Calculated properties

Compound  Space group  System  Method  Remark  Result
clean anatase TiO2 (101) surface  -  reaction MeOH → OMe* + H* (dissociative adsorption), in-plane supercell area of 1.16 nm²  r2SCAN+rVV10  -  ΔE_ZPE for the forward barrier from the adsorbed state -0.16 eV; zero-point vibrational energy (ZPVE) correction to the transition state energy with respect to the isolated reactants -0.09 eV; zero-point correction to the adsorption energy of the unreacted molecule 0.07 eV; ZPE correction to ΔE_r, separated reactants → product 0.00 eV
otherwise clean GaN(10-10) surface  -  reaction NH3(g) + CH3* → NH2* + CH4(g) (exchange with a surface group; the molecule's H atom bonds to the surface group's C atom, and the rest of the molecule stays on the surface) at a surface B atom next to N, H* on an N next to the site, 1.32 nm² cell  r2SCAN+rVV10  -  d(H–C) at the TS (bond formed) 1.33 Å; transition-state interatomic distance of the N–H bond broken in the reaction 1.43 Å; transition-state interatomic distance of the B–C bond broken in the reaction 2.16 Å; lower bound on the imaginary vibrational wavenumber of the transition state 1223 cm^-1
pristine (111) facet of Al  -  ordered monolayer of the phosphonic acid C12H27O3P (R-PO(OH)2 → RPO3H* + ½ H2, R = dodecyl), surface density 4.15 molecules per nm², 2 in each cell  rev-vdW-DF2  this kind of calculation missed its lab check; such tilts were far too large  average tail tilt angle from the surface normal 42 degrees
wurtzite aluminium nitride  -  iron atom occupying an aluminum lattice site, net spin moment: 5 μB for charge 0, 4 μB for charge -1  HISS  such barriers missed their lab check, and real ones can be far lower  ΔE_b for electron capture, q = 0 (classical, from potential energy curves along the configuration coordinate) 2.09 eV; electron capture barrier from Marcus theory (initial charge state 0) 1.79 eV; activation barrier for capture of a hole at charge -1, Marcus model 2.46 eV
amorphous In-Zn oxide (In:Zn = 1:5)  -  O atom (bonded to 4 Zn; 3.90 Å from the defect) at interstitial H (charge -1; as H on metal; nearest metals Zn at 1.6 Å, Zn at 1.9 Å, Zn at 2.1 Å, Zn at 3.0 Å and Zn at 3.1 Å)  r²SCAN  such values missed their lab check; a learned potential made the glass; usually not the lowest form at this charge  electric quadrupole coupling constant C_Q of the O-17 nucleus 1.47 MHz; η_Q 0.25
sphalerite zinc monoselenide  -  calcium atom occupying a zinc lattice site  HSE06  -  only stable charge state 0.00 e
Ir adatom on O/Ir(211) at a precoverage of 3.7 O per nm²  -  in-plane cell area 1.09 nm²  RPBE//rev-vdW-DF2  the same calculation in rev-vdW-DF2 missed its lab check on clean surfaces  formation energy with respect to Ir(s) 0.79 eV; ΔE_ads relative to the clean surface (positive = weaker adsorption) 0.32 eV
the reaction Al(C2H5)Cl2* → AlCl2* + C2H5* on Al/Cu-terminated η2-CuAl(001) (axes b < c < a)  -  -  optB88-vdW//rev-vdW-DF2  this method puts whole depositions too far uphill  surface reaction energy ΔE, each adsorbate in its own cell 0.22 eV
oxidative addition reaction CuI + CH3OH → CuH(CH3O)I in the gas phase  -  -  ωB97M-V//ωB97X-D3(BJ)  -  Eckart-barrier tunnelling transmission coefficient at 100 °C for the highest saddle point along the triplet reaction path 4.3; Eckart-barrier tunnelling transmission coefficient at 200 °C for the highest saddle point along the triplet reaction path 2.3; Eckart-barrier tunnelling transmission coefficient at 300 °C for the highest saddle point along the triplet reaction path 1.7; Eckart-barrier tunnelling transmission coefficient at 400 °C for the highest saddle point along the triplet reaction path 1.5
amorphous oxide of Ga and Zn in the atomic ratio 1:5  -  Ga atom (bonded to 5 O; 3.75 Å from the defect) at an O vacancy holding one H (charge +1; as H on metal; the missing O was bonded to 1 Ga and 3 Zn; nearest metals Zn at 1.9 Å, Ga at 2.0 Å, Zn at 2.0 Å, Zn at 2.4 Å and Zn at 3.1 Å)  r²SCAN  not checked against measurements; a learned potential made the glass; without the cell's charged background, about 0.2 eV higher per unit of positive charge; with the core hole its sign may differ  initial-state gallium 1s core-electron binding energy minus its mean value in the film without defects -0.34 eV; change in the atom's initial-state Ga 1s binding energy on introducing the defect -0.29 eV
cubic gallium monophosphide  -  complex of a silicon atom occupying a gallium lattice site and interstitial hydrogen, charge 0, C3v symmetry, local vibrational mode: the highest of 4, mainly a stretch of Si-H  HSE06 at r2SCAN's lattice  -  harmonic wavenumber for a supercell of 64 lattice sites with single-k-point sampling 1831 cm^-1
freestanding (111)-oriented nonpolar Pbcn HfO2 thin film with a thickness of 5 cation layers  -  indexed in a 4.9 × 5.7 × 5.2 Å basis, double-sided H2O adsorption, 2 per side per 48 Å² cell  PBEsol on r2SCAN+rVV10 geometries  the same calculation in r2SCAN+rVV10 missed its lab check; it may have no barrier to the lower form; only metastable  specific surface energy (mean of both faces, relative to the crystal and free H2O at 0 K) 0.15 J m⁻²
2-atom Zn cluster adsorbed on Si(111) whose top Si atoms each carry one CH3  -  most stable configuration found, no reaction with the surface  rev-vdW-DF2  the same calculation in r2SCAN+rVV10 missed its lab check; a cluster fell apart in this method  E_b = [n E_adatom/slab − E_cluster/slab − (n − 1) E_slab]/n 0.02 eV; energy cost of splitting off one atom as an isolated adatom 0.04 eV; energy per atom above the bulk-metal reference 0.99 eV; mean adsorption energy per atom relative to free atoms (positive = exothermic) 0.11 eV
F-terminated bixbyite In2O3(111) (3.4 F nm⁻²)  -  ligand transfer F* + Sn(acac)2 → acac* + SnF(acac), which hands acac to a top In atom (originally bonded to 3 O and 3 F), surface area of 1.78 nm² per cell  r2SCAN+rVV10  the reagent may bind far more strongly at the surface's O  zero-point vibrational energy correction to the barrier from the adsorbed state -0.02 eV; ΔZPE of adsorption before reaction 0.01 eV
the reaction Ru(chd)(CO)3* → Ru(CO)3* + chd* on Al-terminated RuAl(100) precovered with 4.3 C2H5 per nm²  -  1.61 nm² cell, chd: 1,3-cyclohexadiene  optB88-vdW//rev-vdW-DF2  the same calculation in rev-vdW-DF2 missed its lab check on clean surfaces' barriers  E_a from the adsorbed reactant 0.78 eV
amorphous Ga-Zn oxide (Ga:Zn = 5:1)  -  O atom (of a hydroxyl; neighbours Ga at 1.91 Å (which has 5 O), Zn at 1.91 Å (4 O); H at 0.977 Å; 0.98 Å from the defect) at interstitial H (charge -1; as a hydroxyl; nearest metals Ga at 2.3 Å, Zn at 2.4 Å, Ga at 2.6 Å, Ga at 3.1 Å and Zn at 3.2 Å)  r2SCAN ΔSCF  a learned potential made the glass; metals trap two of the electrons; without the cell's charged background, about 0.2 eV higher per unit of positive charge  ΔE_B(O 1s) with respect to the pristine-film O average 0.85 eV
amorphous oxide of Ga and Zn in the atomic ratio 1:1  -  O atom (bonded to 1 Ga and 2 Zn at 1.81 to 1.96 Å), quenched sample no. 3, free of defects  LAK on r2SCAN geometries  such values missed their lab check; a learned potential made the glass  electric quadrupole coupling constant C_Q of the O-17 nucleus 4.60 MHz
β-Ga2O3  C2/m  Hf on Ga's site next to a vacancy of Ga, charge -1, spin 1/2, on the Ga site with 4 O at a mean 1.84 Å and the Ga site with 4 O at a mean 1.84 Å, about Cs symmetry, nucleus: Hf with 6 O at 2.04 to 2.08 Å, part of the defect, 3.74 Å from the atom with the most spin  HSE06  this charge is never the stable one  site spin magnetisation (Voronoi-cell integration) 0.000 electrons
GaAlSb2  P-4m2  sulfur atom occupying an antimony lattice site, chemically ordered alloy  r2SCAN+rVV10 with HSE06 band edges + a hydrogenic model with r2SCAN's band mass  spin-orbit coupling matters here, and is left out; this method missed its lab check  donor level (+1/0) above E_v 1.08 eV; donor level (+1/0) below E_c 0.01 eV
amorphous oxide of In and Zn in the atomic ratio 1:1  -  Zn atom (bonded to 5 O; to 4 O without the defect; 3.12 Å from the defect) at an O vacancy with one H 4.6 Å away (charge -1; as H on metal; the missing O was bonded to 3 In and 1 Zn; the metals nearest to the vacant site are In at 1.7 Å, In at 2.3 Å, In at 2.5 Å, In at 2.5 Å and Zn at 3.5 Å)  r²SCAN  not checked against measurements; a learned potential made the glass; it may ionize in a larger cell; metals trap two of the electrons, and in HSE06 such forms are almost never as stable as charge +1; without the cell's charged background, about 0.2 eV higher per unit of positive charge; with the core hole its sign may differ  initial-state zinc 1s core-electron binding energy minus its mean value in the film without defects -0.46 eV; change in the atom's initial-state Zn 1s binding energy on introducing the defect -0.32 eV
cubic La2O3  Ia-3  interstitial Pt  DD-RSH-CAM  a lower state may be missing; spin-orbit coupling matters here, and is left out; less sure for a partly filled d or f shell; r2SCAN misplaces the host's 4f levels; the host's gap may be too wide; the guest may have taken a host atom's site; this method missed its lab check  transition level (0/-2) above E_v 4.95 eV; transition level (0/-2) below E_c 1.27 eV
near-interfacial C_i defect in an a-SiO2/a-InGaZnO4 stack  -  1.4 Å into the amorphous InGaZnO4 from interface 2, bonded to 1 Ga + 2 O at charge +2, bonded to 2 O + 1 Zn at charge 0, Fermi level at the VBM of amorphous InGaZnO4, against graphite  r²SCAN  one site in one model; includes a wider rearrangement of the stack; not checked against measurements  ΔH_f (q = +1) 1.39 eV
theta-aluminum(III) oxide  -  complex of a nitrogen atom occupying an oxygen lattice site and a missing aluminum atom, spin-1/2 complex with net charge -3 and nearly Cs symmetry, on the aluminum and oxygen sites with 4 O and 3 Al neighbors at mean distances of 1.77 and 1.83 Å respectively  r2SCAN on HSE06 geometries  -  spin population summed over all Al atoms -0.01 electrons; spin population summed over all N atoms 0.90 electrons; spin population summed over all O atoms 0.11 electrons
TiSi by thermal ALD from Ti(N(CH3)2)4 (first pulse) and Si2H6 (second pulse) on the Si-terminated TiSi(210) surface (axes b < c < a)  -  doses: 10 Pa for 2 s then 100 Pa for 10 s, with 5 s purges  a mean-field microkinetic model on r2SCAN+rVV10//rev-vdW-DF2 (worse than guessing on published processes)  this model missed its lab check; growth from the precursor alone may be false; the model has no sink for the precursor's carbon, so any that stays limits growth; saturation is unsure, as dense layers rebuild the surface; no growth of TiSi, with solid C favoured; that may be false, as this functional puts deposition too far uphill  net GPC (Si, 200 °C) 0.12 atoms/nm²; net GPC (Ti, 200 °C) 0.060 atoms/nm²
(2×1) Si0.5Ge0.5(100) with one chlorine atom chemisorbed on each atom of the surface dimers  -  etch step (*Si)SiCl3 → *SiCl + SiCl2(g) (SiCl2 leaving; once the site has reacted with 2 Cl2), reacting Si with initial Si–Cl 2.05, 2.05, 2.06 Å and Si–Si 2.46 Å, 2.06 Å and 2.46 Å bonds cleaved, 1.22 nm² supercell  HSE06-D3(BJ)//r2SCAN+rVV10  includes the strain of a crowded layer; its k-points omit Γ, so the gap may be too wide; one random arrangement of the alloy  theoretical E_gap (thin slab, incl. surface states, before reaction) 2.05 eV; highest occupied level of the slab relative to the vacuum level before reaction -6.64 eV; vacuum-referenced lowest unoccupied eigenvalue of the slab prior to the step -4.59 eV
initially clean Mo(211) after adsorption of 1.0 N atoms per nm²  -  reaction NH3(g) → N(surface) + 3/2 H2(g), surface area of 0.97 nm² per cell  RPBE//r2SCAN+rVV10  r2SCAN+rVV10 missed its lab check; r2SCAN+rVV10's magnetism here may be an artefact  average reaction energy from zero to this coverage -0.22 eV
amorphous InGaZnO4 of low density (5.24 g/cm³)  -  O atom (neighbours Ga at 1.83 Å (which has 3 O), Ga at 1.84 Å (4 O), Zn at 2.03 Å (4 O); 3.08 Å from the defect) at an O vacancy holding one H (charge 0; as H on metal; the missing O was bonded to 1 In, 1 Ga and 1 Zn; nearest metals In at 1.5 Å, Ga at 1.8 Å, Zn at 2.2 Å, Zn at 3.4 Å and Zn at 3.5 Å)  HSE06 on r2SCAN geometries  not checked against measurements; a learned potential made the glass; this form is never the stable one in HSE06  ¹⁷O a_iso -80.0 MHz; ¹⁷O HFC tensor principal value of least magnitude -69.0 MHz; principal value of A(¹⁷O) with the second-largest magnitude -70.0 MHz; principal value of A(¹⁷O) with the largest magnitude -101 MHz
amorphous SiO2 surface with 4.1 OH groups per nm²  -  band of the symmetric Si-O stretch of OH bonded to Si (mixed with the Si-O stretch of OH bonded to Si; one mode per cell), in-plane cell area of 1.5 nm²  r2SCAN+rVV10  not checked against measurements; one small patch, and a learned potential made the glass  absolute IR intensity A per cell (E-field perpendicular to the surface) 31 km/mol
cyclo-CCCH2CHCCHCHCH adsorbed on Rh(100)  -  -  rev-vdW-DF2  -  q_ads (Bader) -0.54 e; adsorption-induced work function shift Δφ for a surface area of 1.16 nm² per adsorbate -0.83 eV; upper end of the adsorbate's harmonic vibrational spectrum 3040 cm^-1
wurtzite ZnO  P63mc  Tc on Zn's site, charge +2, spin 1/2, about Cs symmetry, nucleus: O with 3 Zn at 1.95 to 1.97 Å and 1 Tc at 2.15 Å, 2.15 Å from the atom with the most spin  PBEsol on HSE06 geometries  the ground state is unsure; rough, as it's sensitive to the k-mesh  a_iso(¹⁷O) 2.83 MHz; uniaxial hyperfine constant b of the oxygen-17 nucleus (A∥ = a + 2b) -1.66 MHz
the aqueous equilibrium [Co(C3H4N2)(H2O)5]³⁺ ⇌ [Co(C3H4N2)(OH)(H2O)4]²⁺ + H⁺  -  ligand, in any protonation state: imidazole  DLPNO-CCSD(T)/CBS//B3LYP-D4 plus ωB97M-V/SMD solvation with no outer waters and a literature proton hydration energy  the same calculation in ωB97M-V/SMD missed its lab check; the method's mean absolute error on like measurements is 4.4 log units; a species may have a lower form  ionisation constant pKa at 25 °C -5.3
gas-phase reaction PtCl4 → PtCl3 + Cl  -  -  CCSD(T)//PBE0-D3(BJ)  not checked against measurements; a large T1 diagnostic; the program warned about an electronic state  bond dissociation enthalpy, ΔH_298 163.6 kJ mol⁻¹